Calculated properties

Within CCSD(T)//PBE0-D3(BJ), the gas-phase reaction SiH3(NMe2) + H2O → SiH3(OH) + HNMe2 (remark: not checked against measurements; the barrier from the reactants' complex may be much higher) is found to have an apparent enthalpy barrier of the single step at 298 K, relative to infinitely separated reactants of 66.5 kJ/mol.
I4/mmm Pt2Si(112) with one adsorbed H atom per cell (surface area per cell: 137 Å²) was studied in r2SCAN (remark: not checked against measurements), where its k∥-conserving fraction of electron reflection equals 0.79 and its proportion of electrons scattered into another band on reflection equals 0.34.
the reaction Mo(PhMe)2* + O* → Mo(PhMe)* + cyclo[C(CH3)(O)CHCHCHCHCH]* on Mo(110) was studied in rev-vdW-DF2 (remark: this method missed its lab check; the path may rise further; only an estimate, as no saddle converged), where its transition-state energy relative to the separately adsorbed reactants equals 1.21 eV.
The reaction CH3* + H* → CH4(g) (recombinative desorption) at two bonded surface atoms (Ga-CH3 and As-H) on otherwise clean Al0.5Ga0.5As(110) surface (surface supercell of 1.36 nm²) was studied in r2SCAN+rVV10 (remark: one random arrangement of the alloy), where its change in activation barrier due to zero-point energy equals -0.07 eV and its change in zero-point energy on reaction to the separated products equals 0.03 eV.
Within transition-state theory on rev-vdW-DF2//r2SCAN+rVV10, the reaction Ru(tmm)(CO)3 → Ru(tmm)(CO)2* + CO* (Ru(tmm)(CO)3 = tricarbonyl(trimethylenemethane)ruthenium) at a full inhibitor layer of ethanol (bound by EtOH → C2H5O* + ½ H2; 4.7 per nm²) on bare Cu(111) (1.48 nm² cell, gas at 10 Pa) (remark: not checked against measurements; the inhibitors move aside, over an unknown barrier; the product can fall back, so it assumes a further step that takes 1 s; the top may be a constrained point on the way into the layer; with estimated vibrations) is found to have a common logarithm of the net per-site reaction rate in s⁻¹ at 150 °C, competition from other reactions ignored of -22.5, a common logarithm of the net per-site reaction rate in s⁻¹ at 250 °C, competition from other reactions ignored of -20.8 and a common logarithm of the net per-site reaction rate in s⁻¹ at 350 °C, competition from other reactions ignored of -19.5.
polar orthorhombic ZrO2 (space group 29) with cation-site Tb at 6.25% and compensating O vacancies on 1.56% of the O sublattice (stress-free, Zr30Tb2O63 SQS supercell, one configuration) was studied in r2SCAN+rVV10 (remark: not checked against measurements), where its Hill bulk modulus, BH equals 212 GPa and its isotropic aggregate shear modulus, (GV + GR)/2 equals 98 GPa.
Within HSE06 on r2SCAN geometries, an O atom (bonded to 1 In, 1 Ga and 1 Zn at 1.81 to 2.11 Å) in amorphous phase of In-Ga-Zn-O with 1:1:4 cation stoichiometry (pristine, quenched model 1) (remark: such values missed their lab check; a learned potential made the glass) is found to have a ¹⁷O C_Q of 4.05 MHz.
Within HSE06-D3(BJ)//r2SCAN+rVV10, the reaction Ru(C5H5)(CO)2* + H2 → RuH(CO)2* + CpH on amorphous SiO2 with 4.1 OH per nm², carrying the product of O-H* + RuCpEt(CO)2 → O-Ru(C5H5)(CO)2* + C2H6 (supercell area of 1.45 nm²) (remark: not checked against measurements; one patch of a glass that a learned potential made; other bonds change too; the precursor's own reaction is doubtful; the slab has a lower form) is found to have an energy change of reaction from isolated reactants to adsorbed products of 0.99 eV and a desorption energy of the gaseous by-product of 0.28 eV.
Within RPBE//r2SCAN+rVV10, a full inhibitor layer of trimethoxy(phenyl)silane (bound by SiPh(OMe)3 → SiC8H11O2* + CH3O*) on pristine (100) surface of TiN (inhibitor coverage 1.1 nm⁻² (molecules), 1.78 nm² cell) (remark: r2SCAN+rVV10 missed its lab check on layers' densities and losses; the full layer's count is a toss-up) is found to have a mean reaction energy per molecule of 0.74 eV and a ΔE for re-adding the most weakly bound molecule to the layer of 0.64 eV.
thermal ALD of CuAl2 on Al-terminated θ-CuAl2(001) from [CuI]3, then Al(CH3)2Cl, then H2 (doses: 10 Pa for 2 s then 100 Pa for 10 s then 100 Pa for 10 s, with 5 s purges) was studied in a mean-field microkinetic model on optB88-vdW//rev-vdW-DF2 (worse than guessing on published processes) (remark: this model missed its lab check; growth from the precursor alone may be false; saturation is unsure, as dense layers rebuild the surface; no growth of CuAl2; that may be false, as this functional puts deposition too far uphill), where its net Al GPC at 100 °C equals 0.00 atoms/nm² and its net Cu GPC at 100 °C equals 0.065 atoms/nm².
the clean α-MoO3(010) surface with an adsorbed Mo_3 cluster (lowest-energy structure found, unreacted with the surface) was studied in r2SCAN+rVV10 (remark: this method missed its lab check; an atom lies within the surface), where its cluster binding energy per atom vs. separated adatoms on the surface (positive = bound) equals 0.27 eV, its binding energy of one atom to the rest of the adsorbed cluster, relative to an isolated adatom (positive if bound) equals 0.08 eV, its ΔE per atom relative to bulk metal equals 0.90 eV and its average energy per atom needed to remove all atoms of the cluster from the surface to vacuum as free atoms equals 5.09 eV.
Within RPBE//rev-vdW-DF2, monoclinic HfO2 (space group #14) (remark: not checked against measurements) is found to have a harmonic formation free energy at 200 °C relative to solid Hf and gaseous O2 at 1 bar of -2.935 eV/atom, a harmonic formation free energy at 300 °C relative to solid Hf and gaseous O2 at 1 bar of -2.871 eV/atom and a harmonic formation free energy at 400 °C relative to solid Hf and gaseous O2 at 1 bar of -2.807 eV/atom.